| Formula | Symmetry | Case | Functional | Remark | Result |
|---|---|---|---|---|---|
| SrAg2Se2 | I4/mmm | - | r²SCAN | without LO-TO splitting | highest Γ-point phonon frequency 170 cm^-1 |
| HgZn$_{5}$S$_{4}$Te$_{2}$ | R3 | +4.5% shear strain between [11-20] and [0001] | Stillinger-Weber (force field) | without LO-TO splitting | highest Γ-point phonon frequency 433 cm^-1 |
| PbRuTeO6 | P312 | +2% biaxial strain in the (0001) plane, other dimensions held | SevenNet-0 (machine-learned potential) | - | strain energy per atom 8.223 meV atom⁻¹; mean biaxial stress (tension positive) 4.394 GPa |
| Ni$_{4}$Zn$_{3}$Al intermetallic | I4/mmm | on the lattice of Pt4Zn3Al | LDA | - | density of electronic states g(E) within roughly 0.2 eV on either side of the Fermi level 0.461 states/eV per atom |
| L12 VCo$_{3}$ | - | - | r²SCAN | without LO-TO splitting | highest Γ-point phonon frequency 290 cm^-1 |
| L12 TiAl$_{3}$ | Pm-3m | - | r²SCAN | - | lowest ω$_{opt}$(Γ) (< 0 if imaginary) 271.4 cm^-1 |
| cobalt zinc silicide Co$_{2}$Zn$_{2}$Si | P-3m1 | on the lattice of Co2Al2Si | HISS | - | density of electronic states g(E) within roughly 0.2 eV on either side of the Fermi level 0.302 states/eV per atom |
| BaPtZnIn intermetallic | R3m | +1.5% uniaxial strain along [0001] | r2SCAN+SOC | - | V/N 26.8 Å^3/atom |
| BaIrF6 | R-3m | +1.5% biaxial strain in the (11-20) plane | r²SCAN | doubtful: the cells may be in different spin or electronic states, so their differences needn't come from the stated change | lowest ω$_{opt}$(Γ) (< 0 if imaginary) -301.5 cm^-1 |
| CoNiZn2 | P4/mmm | - | GGA-PBEsol | - | calculated VBM–CBM gap 0.00 eV |
| Ni$_{7}$Zn intermetallic | Fm-3m | - | OFR2 | - | V/N 10.6 Å^3/atom |
| Sb$_{4}$AsPS$_{4}$ | Cm | - | HSE06+D3(BJ) | - | enthalpy of mixing ΔH$_{mix}$ from the C2/m end members Sb$_{2}$AsS$_{2}$ and Sb$_{2}$PS$_{2}$ 4.013 meV atom⁻¹ |
| CdZn7S8 | P3m1 | - | r²SCAN | - | formation energy per atom -0.96 eV/atom |
| TaVNi$_{6}$ intermetallic | Cmmm | +1% uniaxial strain along [100] | GGA-PBEsol | without LO-TO splitting | highest Γ-point phonon frequency 280 cm^-1 |
| Ba$_{3}$Ga$_{3}$Ge$_{2}$SbO$_{14}$ | P321 | - | r²SCAN | - | conduction-band effective mass 0.39 m_e |
| In3P2As | C222 | - | GFN1-xTB (tight binding) | - | Voigt–Reuss–Hill shear modulus 20.63 GPa; Hill Young's modulus E$_{H}$ 55.74 GPa; ν (Hill average) 0.351; Vickers hardness (empirical model) 3.114 GPa; v$_{L}$ (polycrystal) 4.271 km s⁻¹; polycrystalline transverse sound velocity 2.045 km s⁻¹ |